formula  symmetry  theory  long-wavelength index of refraction  optical permittivity ε_opt  589 nm refractive index  long-wavelength refractive-index anisotropy  Δn at 589 nm  direct absorption onset at α = 1 μm⁻¹ [eV]
BiPoCl  P3m1  r2SCAN+rVV10 shifted to the HSE06 gap  3.26  10.6  4.08  0.371  0.780  1.66